crystal  space group  case  functional  remark  result
CoPt3Ni2  C2/m  neutral Ni vacancy (site 3 of 3), 36-atom cell  r²SCAN  -  average outward displacement of the defect's nearest neighbors -0.022 Å; largest host-atom relaxation distance 0.053 Å
TiTaNb2N4  P4mm  (110) surface, 6.5 Å film  r²SCAN  -  workfunction 2.67 eV
monoclinic Mg2NiBr6  C2/m  two-dimensional (2D) nanosheet, 2-layer stack  rVV10  -  net spin moment 0.22 μB/atom
monoclinic Ru4Ge3Si3  C2  neutral Va_Si (8-fold site), 40 atoms/cell  DD-r2SCANH  -  computed largest gap near E_F 0.323 eV
monoclinic BaTiO3  P2_1/m  (001) surface plane, d_slab = 18.9 Å  r2SCAN+rVV10+SOC  doubtful: it includes the strain energy of another functional's geometry  E_surf 0.47 J/m²
hexagonal Zr5Pb3O  P6_3/mcm  Cl_O, substituted fraction x = 1/4  PBEsol  -  cell parameter a 8.486 Å; cell length c 5.869 Å; doped-site bond distance d_avg, averaged over the 6 nearest neighbours 2.634 Å; relative change in volume per atom 1.733 %
Hf2FeIn  P4/mmm  (110) surface, 8.6 Å film  HSE06  -  computed bandgap 0.00 eV
trigonal GeBrAt  P3m1  neutral At_Br, 27 atoms/cell  HSE06  -  computed largest gap near E_F 2.067 eV; computed energy separation between the highest filled and lowest empty states 2.067 eV
hexagonal LaAuGe  P-6m2  -  HSE06  -  average DOS within approximately ±0.2 eV of the Fermi level 0.458 states/eV per atom; mean Fermi velocity ⟨v_F⟩ 3.636 10⁵ m/s
Ti4AuSbN2  P-6m2  -  OFR2  -  average DOS within approximately ±0.4 eV of the Fermi level 0.704 states/eV per atom
hexagonal Hf2Fe3Sn  P6_3/mmc  neutral Sn_Hf, 36 atoms/cell  r²SCAN  -  average outward displacement of the defect's nearest neighbors 0.008 Å; largest host-atom relaxation distance 0.092 Å
monoclinic Sr4Ni4Sn7Si  Cm  -  PBEsol  -  mean separation ⟨d⟩ between silicon and its 3 closest neighbors 2.521 Å; mean separation ⟨d⟩ between tin and its 3 closest neighbors 2.634 Å